{"compound": "aluminum nitride", "system": "(Zn_Al–Ti_Al) defect complex, charge -1, spin 1/2, about Cs symmetry, nucleus: Al with 4 N at 1.84 to 1.90 Å, 3.12 Å from the atom with the most spin, mean of 2 alike", "method": "PBEsol on HSE06 geometries", "aluminum-27 nuclear quadrupole coupling eQV_zz/h [MHz]": 3.18, "Voronoi spin population of the atom [electrons]": 0.003}